Calculated properties

Compound & Method & Remark & Result \\
\hline
P21/c ZrO2(111) on Fm-3m RbF(100) & r2SCAN+rVV10 & - & ideal work of separation (W$_{sep}$) 0.501 J/m2; shortest film–substrate distance 2.02 Å; interface dipole potential 1.55 eV \\
P6/mmm ThNi2(10-11) on Imm2 Cu2SnTe3(121) & r2SCAN+rVV10 & - & ideal work of separation (W$_{sep}$) 2.07 J/m2; shortest film–substrate distance 2.45 Å; Φ(ThNi$_{2}$) − Φ(Cu$_{2}$SnTe$_{3}$) -1.59 eV \\
Cmcm CaAg(111) on P63/mmc Zr(10-11) & r2SCAN+rVV10 & - & ideal work of separation (W$_{sep}$) 2.17 J/m2; shortest film–substrate distance 2.84 Å; Φ(CaAg) − Φ(Zr) -0.749 eV \\
InTe (111)/Sb (0001) & r2SCAN+rVV10 & - & ideal work of separation (W$_{sep}$) 0.774 J/m2; shortest film–substrate distance 3.18 Å; Φ(InTe) − Φ(Sb) -0.185 eV \\
Ni$_{2}$Si (001)/YOF (01-12), coincidence cell 3 & r2SCAN+rVV10 & this method failed a lab check: work of separation & ideal work of separation (W$_{sep}$) 1.19 J/m2 \\
rhombohedral GeTe (11-20)/Te (10-10) & r2SCAN+rVV10 & - & ideal work of separation (W$_{sep}$) 0.450 J/m2; shortest film–substrate distance 3.02 Å; interface dipole potential 0.479 eV \\
P-3m1 Co2AlSi2(01-11) on P3121 IrGe4(10-11) & r2SCAN+rVV10 & - & ideal work of separation (W$_{sep}$) 2.25 J/m2; shortest film–substrate distance 2.32 Å; Φ(Co$_{2}$AlSi$_{2}$) − Φ(IrGe$_{4}$) 0.177 eV \\
P-4m2 AlInP2(100) [zincblende (110)] on Pnnm CaCl2(100) & r2SCAN+rVV10 & - & ideal work of separation (W$_{sep}$) 0.712 J/m2; shortest film–substrate distance 2.24 Å; interface dipole potential -0.0738 eV \\
Immm CsS(011) on P63/mmc WSe2(0001) & r2SCAN+rVV10 & - & ideal work of separation (W$_{sep}$) 0.242 J/m2; shortest film–substrate distance 3.60 Å; interface dipole potential -1.03 eV \\
Sb$_{2}$Te$_{2}$Se (0001)/GaAs (110), coincidence cell 3 & r2SCAN+rVV10 & - & ideal work of separation (W$_{sep}$) 0.233 J/m2; shortest film–substrate distance 3.55 Å; interface dipole potential -0.0148 eV \\
Na (100)/Ir (100), coincidence cell 2 & r2SCAN+rVV10 & - & ideal work of separation (W$_{sep}$) 2.38 J/m2; shortest film–substrate distance 2.87 Å; Φ(Na) − Φ(Ir) -3.01 eV \\
Pm-3m YZn(111) on Pnnm In4Te3(010) & r2SCAN+rVV10 & this method failed a lab check: work of separation & ideal work of separation (W$_{sep}$) 1.95 J/m2 \\
Y$_{2}$O$_{3}$ (110)/BaF$_{2}$ (110) & r2SCAN+rVV10 & - & ideal work of separation (W$_{sep}$) 0.898 J/m2; shortest film–substrate distance 2.26 Å; interface dipole potential 0.609 eV \\
Ti$_{5}$Si$_{3}$ (10-10)/MgWO$_{4}$ (110) & r2SCAN+rVV10 & this method failed a lab check: work of separation & ideal work of separation (W$_{sep}$) 3.51 J/m2 \\
I4/mmm In(001) on R-3c Ni3C(10-14) & r2SCAN+rVV10 & - & ideal work of separation (W$_{sep}$) 3.19 J/m2; shortest film–substrate distance 2.56 Å; Φ(In) − Φ(Ni$_{3}$C) -0.369 eV \\
Cu (110)/InP (110) & r2SCAN+rVV10 & this method failed a lab check: work of separation & ideal work of separation (W$_{sep}$) 1.84 J/m2 \\
Pb$_{3}$O$_{4}$ (100)/CaF$_{2}$ (111) & r2SCAN+rVV10 & - & ideal work of separation (W$_{sep}$) 0.457 J/m2; shortest film–substrate distance 2.42 Å; interface dipole potential 0.448 eV \\
Au (111)/ZnSiO$_{3}$ (100) & r2SCAN+rVV10 & this method failed a lab check: work of separation & ideal work of separation (W$_{sep}$) 0.974 J/m2 \\
RbF (100)/Sr$_{3}$Ti$_{2}$O$_{7}$ (001) & r2SCAN+rVV10 & - & ideal work of separation (W$_{sep}$) 0.908 J/m2; shortest film–substrate distance 2.60 Å; interface dipole potential -1.26 eV \\
SiTe$_{2}$ homobilayer & r2SCAN+rVV10 & this method failed a lab check: work of separation & work of adhesion (W$_{ad}$) 0.297 J/m2 \\
HgCdTe$_{2}$ (100) [zincblende (110)]/Ca$_{4}$Bi$_{2}$O (001), coincidence cell 2 & r2SCAN+rVV10 & - & ideal work of separation (W$_{sep}$) 0.376 J/m2; shortest film–substrate distance 3.03 Å; interface dipole potential 0.679 eV \\
Pmc21 AlInN2(110) [wurtzite (10-10)] on I4/mmm KAgO(110) & r2SCAN+rVV10 & - & ideal work of separation (W$_{sep}$) 0.982 J/m2; shortest film–substrate distance 1.87 Å; interface dipole potential 3.58 eV \\
R-3m PtCoO2(0001) on Pm-3n Nb3Au(110), fit 2 & r2SCAN+rVV10 & - & ideal work of separation (W$_{sep}$) 6.77 J/m2; shortest film–substrate distance 2.51 Å; Φ(PtCoO$_{2}$) − Φ(Nb$_{3}$Au) 0.969 eV \\
Ti (0001)/V (110) & r2SCAN+rVV10 & - & ideal work of separation (W$_{sep}$) 4.79 J/m2; shortest film–substrate distance 2.45 Å; Φ(Ti) − Φ(V) -0.308 eV \\
I41/amd LuPO4(100) on P42/mnm TiO2(110) & r2SCAN+rVV10 & - & ideal work of separation (W$_{sep}$) 0.440 J/m2; shortest film–substrate distance 2.24 Å; interface dipole potential -0.310 eV \\
SrTa$_{2}$O$_{6}$ (001)/La$_{2}$Zr$_{2}$O$_{7}$ (110) & r2SCAN+rVV10 & - & ideal work of separation (W$_{sep}$) 1.33 J/m2; shortest film–substrate distance 2.03 Å; interface dipole potential 0.496 eV \\
BaSnO$_{3}$ (110)/InP (110) & r2SCAN+rVV10 & - & ideal work of separation (W$_{sep}$) 1.31 J/m2; shortest film–substrate distance 2.18 Å; interface dipole potential -0.898 eV \\
Fd-3m Si(100) on F-43m AlAs(110) & r2SCAN+rVV10 & - & ideal work of separation (W$_{sep}$) 1.24 J/m2; shortest film–substrate distance 2.34 Å; interface dipole potential 0.320 eV \\
GeSe (100)/AlN (10-10) & r2SCAN+rVV10 & - & ideal work of separation (W$_{sep}$) 0.979 J/m2; shortest film–substrate distance 1.98 Å; interface dipole potential -0.285 eV \\
MgF$_{2}$ (101)/SnO$_{2}$ (101), coincidence cell 2 & r2SCAN+rVV10 & - & ideal work of separation (W$_{sep}$) 2.50 J/m2; shortest film–substrate distance 1.99 Å; interface dipole potential -0.976 eV \\
Sb$_{2}$TeSe$_{2}$ (0001)/rhombohedral Al$_{2}$O$_{3}$ (01-12), coincidence cell 2 & r2SCAN+rVV10 & - & ideal work of separation (W$_{sep}$) 0.387 J/m2; shortest film–substrate distance 3.06 Å; interface dipole potential -0.355 eV \\
I4/mmm VNi3(001) on Cmcm NaAlF4(010) & r2SCAN+rVV10 & this method failed a lab check: work of separation & ideal work of separation (W$_{sep}$) 0.603 J/m2 \\